Compound & System & Functional & Remark & Harmonic frequency [cm^-1] \\
\hline
α-cristobalite SiO$_{2}$(101) surface with 4.9 single silanol groups per nm² & band of the O-H stretch of hydrogen-bonded OH bonded to Si (the 3rd highest in wavenumber of 3 such; one mode per cell) at the reacting site after the step O-SiMe3* + Sn(NMe2)4 → O-Sn(NMe2)3* + SiMe3(NMe2) (earlier: SiMe3(NMe2) binds at O-H and loses NMe2 as HNMe2), 1.6 nm² surface cell & DFT (PBEsol) & such values missed their lab check in r2SCAN+rVV10; the product may have lower forms & 2510 \\